PBEsol gives NbFeNiGa (I-4m2) a volume of 12.7 Å^3/atom.
PBEsol predicts that Zn17AgSe18 (R3m) (remark: doubtful) has a maximum site-projected spin moment of 0.028 μB.
PBEsol gives TlCuBiCl₆(100) (C2) (3.5 Å thick film) a surface formation energy of 0.17 J m⁻².
TM gives neutral Mg_{Ca} (site 2 of 2) in Ca₃MgO₄ (P4/mmm) (supercell of 32 atoms) a calculated largest gap near EF of 3.767 eV and a calculated energy gap between occupied and unoccupied states of 3.767 eV.
r²SCAN+SOC predicts that Ag₂CrO₂ (P-3m1) has a DOS within ~0.2 eV of EF of 0.351 states/eV per atom, a maximum site-projected spin moment of 2.731 μB and a largest absolute orbital contribution to an atom's magnetic moment of 0.028 μB.
HSE06 predicts that Ba3SrLa2O6 (C2) (remark: doubtful: it includes the strain energy of another functional's geometry) has a formation energy per atom of -2.72 eV atom⁻¹.
LDA predicts that NiCu₄Al₂(11-20) (R3m) (5.3 Å thick film) has a DOS within ~0.2 eV of EF of 0.488 states/eV per atom.
HSE06 predicts that Mg3HgTe2Se2 (Cmm2) has a modulus of rigidity (Hill average) of 15.35 GPa, a VRH Young's modulus of 41.09 GPa, an alloy formation enthalpy from the P-43m parent compounds Mg₃HgTe₄ and Mg₃HgSe₄ of 15.80 meV per atom, a VRH Poisson's ratio of 0.339, a polycrystalline longitudinal elastic wave velocity vl of 3.664 km s⁻¹ and a speed of sound (shear waves, polycrystal) of 1.809 km s⁻¹.
r2SCAN predicts that La₃Co (Pnma) has a lattice parameter a of 6.964 Å, a lattice parameter b of 9.943 Å, a c-axis lattice parameter of 6.854 Å, a density of 6.657 g/cc, an average nearest-neighbour interatomic distance of 2.570 Å and a minimum interatomic distance of 2.346 Å.
HSE06 gives Y₆ZrO₁₂ (R-3) a DOS within ~0.4 eV of EF of 0.618 states/eV per atom.
r2SCAN predicts that Nb₂MoGa₂(100) (P4/mbm) (6.7 Å thick film) has a DOS within ~0.2 eV of EF of 0.825 states/eV per atom.
PBEsol predicts that Sb_{Al} in delafossite AgAlO₂ (R-3m) (sublattice concentration 1/16) has a substitutional energy of 6.90 eV.
PBEsol gives TiWN(110) (I4₁md) (8.9 Å thick film) a DOS within ~0.2 eV of EF of 0.749 states/eV per atom.
PBEsol gives HfGeTe(100) (P4/nmm) (9.6 Å thick film) a surface formation energy of 1.35 J m⁻².
r2SCAN predicts that HfAu₅Zn₄ (P4/mmm) has a lattice parameter a of 3.129 Å, a c-axis lattice parameter of 16.67 Å, a density of 14.49 g/cc, an average nearest-neighbour interatomic distance of 2.753 Å and a minimum interatomic distance of 2.731 Å.
HSEsol predicts that Mg₂Ag₃In (Cmmm) has a DOS within ~0.4 eV of EF of 0.208 states/eV per atom.